Simulation summary

revPBE run on Ta5Nb2Ru7 (P4/mmm), +4.5% biaxial strain in the (001) plane finished: electronic DOS in a window of about ±0.4 eV centered on the Fermi energy = 1.145 states/eV per atom
revPBE run on NaSn (P4/mmm) finished: electronic DOS in a window of about ±0.2 eV centered on the Fermi energy = 0.479 states/eV per atom, mean Fermi velocity ⟨vF⟩ = 9.967 10⁵ m/s